Calculated properties

Within PBE0-D3(BJ)//ωB97X-D3(BJ), the gas-phase dissociation CrO2(OH) → CrO2 + OH (remark: not checked against measurements; the double hybrid and the other functionals disagree) is found to have a 0 K bond dissociation energy of 3.83 eV.
Within r2SCAN-D4//ωB97X-D3(BJ), the gas-phase dissociation IrMeCl2 → IrCl2 + CH3 (remark: not checked against measurements) is found to have a 0 K bond dissociation energy of 2.36 eV.
Within r2SCAN-D4//ωB97X-D3(BJ), the gas-phase dissociation Sn(NMe2)4 → Sn(NMe2)3 + NMe2 (remark: not checked against measurements) is found to have a 0 K bond dissociation energy of 1.87 eV.
the gas-phase dissociation Mo(MeCp)(NO) → Mo(MeCp) + NO was studied in B2GP-PLYP-D3(BJ)//ωB97X-D3(BJ) (remark: not checked against measurements; a ground state's spin is unsure; spin-contaminated), where its 0 K bond dissociation energy equals 3.35 eV.
Within r2SCAN-D4//ωB97X-D3(BJ), vapor-phase Fe(C₄H₆)(CO)₂ splitting into neutral Fe(C₄H₆)(CO) and CO fragments (ligand: butadiene) (remark: not checked against measurements; a ground state's spin is unsure) is found to have a 0 K bond dissociation energy of 1.55 eV.
Within B2GP-PLYP-D3(BJ)//ωB97X-D3(BJ), the gas-phase dissociation Mg(thd)2 → Mg(thd) + thd (thd: 2,2,6,6-tetramethyl-3,5-heptanedionato) (remark: not checked against measurements) is found to have a 0 K bond dissociation energy of 5.65 eV.
Within B2GP-PLYP-D3(BJ)//ωB97X-D3(BJ), the removal of one hydrogen atom from an isolated CHBr molecule to leave CBr (remark: not checked against measurements; a ground state's spin is unsure) is found to have a 0 K bond dissociation energy of 3.32 eV.
the gas-phase dissociation GeHF2 → GeHF + F was studied in PBE0-D3(BJ)//ωB97X-D3(BJ) (remark: not checked against measurements), where its 0 K bond dissociation energy equals 3.82 eV.
Within CCSD(T)//ωB97X-D3(BJ), the gas-phase dissociation RhO(OH) → RhO + OH (remark: not checked against measurements; some of this molecule's thresholds have a large triples correction) is found to have a 0 K bond dissociation energy of 3.24 eV.
vapor-phase RhCl(PF₃) splitting into neutral RhCl and PF₃ fragments was studied in ωB97M-V//ωB97X-D3(BJ) (remark: not checked against measurements; a ground state's spin is unsure), where its 0 K bond dissociation energy equals 1.64 eV.
Within B2GP-PLYP-D3(BJ)//ωB97X-D3(BJ), the gas-phase dissociation SiF2(NEtMe) → SiF(NEtMe) + F (remark: not checked against measurements) is found to have a 0 K bond dissociation energy of 4.48 eV.
Within CCSD(T)//ωB97X-D3(BJ), the removal of one hydrogen atom from an isolated WHF₃ molecule to leave WF₃ (remark: not checked against measurements; a ground state's spin is unsure) is found to have a 0 K bond dissociation energy of 2.83 eV.
Within B2GP-PLYP-D3(BJ)//ωB97X-D3(BJ), the removal of one chlorine atom from an isolated AgCl(PH₃) molecule to leave Ag(PH₃) (remark: not checked against measurements) is found to have a 0 K bond dissociation energy of 4.29 eV.
Within B2GP-PLYP-D3(BJ)//ωB97X-D3(BJ), the gas-phase dissociation Ni(CO)3(PF3) → Ni(CO)3 + PF3 (remark: not checked against measurements) is found to have a 0 K bond dissociation energy of 1.60 eV.
the gas-phase dissociation TiCl2(OMe)2 → TiCl(OMe)2 + Cl was studied in PBE0-D3(BJ)//ωB97X-D3(BJ) (remark: not checked against measurements), where its 0 K bond dissociation energy equals 4.10 eV.
the gas-phase dissociation 1,3,5-C6H3F3 → C6H2F3 (SMILES Fc1[c]c(F)cc(F)c1) + H (parent molecule: 1,3,5-trifluorobenzene) was studied in PBE0-D3(BJ)//ωB97X-D3(BJ) (remark: not checked against measurements), where its 0 K bond dissociation energy equals 4.93 eV.